First-principles data

Calculations on MnFeNi6 (P4/mmm) with AM05 (remark: doubtful: it includes the strain energy of another functional's geometry) yield an E_form of -0.05 eV atom⁻¹.
With PET-OMAD-S (machine-learned potential), we obtain for Zr3Si3N8 (R3) an elastic tensor component C44 of 71.77 GPa, a Hill-averaged Poisson ratio of 0.300, a polycrystalline longitudinal sound velocity of 7.276 km/s, a transverse elastic wave velocity in the polycrystal of 3.887 km/s and an elastic Debye temperature θ_D of 570.7 K.
With MS2, we obtain for LiPdGa6 (P4/mmm) (at the lattice parameters of CePdGa6) a calculated band gap of 0.00 eV.
With r²SCAN, we obtain for Cs2Sr2BrCl5 (I4/mmm) a CBM effective mass of 0.41 m_e.
Calculations on ScAl3N4 (Cm) with LAK yield a V/N of 11.5 Å3/atom.
Calculations on CrMnAs2 (Pmc2_1) with SCAN yield a net spin moment of 1.12 μB/atom.
With HSE06@PBE, we obtain for a sheet of MoO3 (+0.75% biaxial strain in its plane) a calculated band gap of 3.37 eV.
Calculations on LiZrNbAg (Pmm2) (on the lattice of LiZrNbCu) with GGA-PBE yield a density of electronic states g(E) within roughly 0.2 eV on either side of the Fermi level of 0.844 states/eV per atom.